DFT results

Calculations on the (010) surface of ZrPdIn2 in Cmcm (10.4 Å film) with MS1 yield an electron work function of 3.8 eV.
Calculations on the (110) facet of Hf<sub>4</sub>MnFe<sub>3</sub> in P4/mmm (thickness t = 8.8 Å) with r²SCAN (remark: doubtful) yield a specific surface energy of 2.0 J m-2.
With WC, we obtain for Ba<sub>3</sub>LaSn<sub>2</sub>O<sub>9</sub> in P-3m1 a DOS near E<sub>F</sub> (about ±0.4 eV) of 0.672 states/eV per atom.
With MACE-MPA-0 (machine-learned potential), we obtain for Pb<sub>3</sub>S<sub>2</sub>Te in C2/c an E<sub>form</sub> of -0.5 eV atom⁻¹.